[HSE06] CaFe2O4-type BaGd2O4: calculated Eg (direct) = 4.68 eV
[r2SCAN] δ-Pd2Al3 (P-3m1), (11-20) surface: γ_surf = 1.51 J/m^2
[r2SCAN] MgZnBe2Se4 (Pc, monoclinic): mean atomic volume = 20.6 Å³ per atom
[HSE06] CaSi4O9 (C2): calculated VBM–CBM gap = 6.73 eV